First-principles data

Within PBE+D3(BJ), MgSn7O8 (I4mm) is found to have a heat of formation of -1.49 eV atom⁻¹. Within PBEsol, Ga2CoRu (P4/mmm) (remark: doubtful: it includes the strain energy of another functional's geometry) is found to have a heat of formation of -0.31 eV atom⁻¹. Within PBE+U, EuRuIrP2 (P3221) is found to have a magnetization M of 1.40 μB per atom. Within r2SCAN, VLi2Se2 (P-4m2) (+6.75% shear, axes [001] and [100]) is found to have a magnetization M of 0.60 μB per atom. Fe2CdSr3O6 (C2/m) ((100) biaxial strain, ε = -0.8%) was studied in PW91, where its magnetization M equals 0.56 μB per atom. Within PBE, LuYLa2O6 (Pm) is found to have an atomic volume of 14.9 A^3/atom. BiNbBr (P3m1) was studied in rev-vdW-DF2, where its atomic volume equals 25.7 A^3/atom. CoMnB2 (Pmn21) was studied in LDA, where its DOS near E_F (about ±0.2 eV) equals 0.567 states/eV per atom, its spin polarization ratio near the Fermi energy equals -39.87 % and its highest spin moment of any atom equals 1.498 Bohr magnetons. Ga2In3ScN6 (Cm) was studied in PBEsol, where its atomic volume equals 13.8 A^3/atom. Zn3Cd4BeTe8 (Pm) was studied in PBE0@PBE, where its theoretical E_gap equals 2.71 eV. Within r2SCAN, HfTiCSi (R3m) (+1.5% biaxial strain in the (0001) plane) is found to have an a-axis lattice constant of 3.231 Å, a c of 19.29 Å, a ρ of 7.614 g/cm³, an average distance from each atom to its closest neighbor of 2.328 Å, a distance from titanium to the closest atom in its first coordination shell of 2.185 Å and a d_max from Ti to its first coordination shell of 2.185 Å. Within PBEsol0, HfCs2Cl3I3 (R3m) is found to have a theoretical direct band gap of 4.193 eV. TaNb3P4 (P1) (Cm order) was studied in r2SCAN, where its a-axis lattice constant equals 4.714 Å, its lattice parameter b equals 4.714 Å, its c equals 6.184 Å, its ρ equals 7.626 g/cm³ and its average distance from each atom to its closest neighbor equals 2.534 Å. LaCr3B4O12 (R32) was studied in r2SCAN, where its highest spin moment of any atom equals 2.890 Bohr magnetons. Mg2SiGeO6 (R3) was studied in PBE, where its theoretical E_gap equals 3.33 eV. CuGaW2O8 (P2) (-1.5% biaxial strain in the (100) plane) was studied in PBEsol (remark: doubtful), where its orientationally averaged effective hole mass (harmonic average) equals 1.772 m_0.